DFT results

Compound & Symmetry & System & Functional & Median free path ℓ of the phonons that carry heat [nm] & Median group velocity of heat-carrying phonons [km s⁻¹] & Median phonon lifetime (heat-carrying modes) [ps] \\
\hline
hexagonal GaNiSm$_{3}$S$_{7}$ & P6$_{3}$ & at a temperature of 300 K & DFT-r2SCAN & 31 & 2.2 & 14 \\
D023 MnPd3 & I4/mmm & at 600 K & DFT-r2SCAN & 5.1 & 2.3 & 2.1 \\